Task: estimate the HSE06 on r²SCAN geometries result for an O atom (bonded to 1 In, 1 Ga and 1 Zn; 3.72 Å from the defect) at an O vacancy holding two H (charge +2; as one H on metal and a hydroxyl; the missing O was bonded to 1 In, 1 Ga and 1 Zn; nearest metals Ga at 1.8 Å, In at 2.4 Å, Zn at 2.5 Å, Zn at 3.0 Å and Ga at 3.6 Å) in InGaZnO4 in the amorphous state (remark: such values missed their lab check; a learned potential made the glass).
Answer: NQCC C_Q for ¹⁷O 4.53 MHz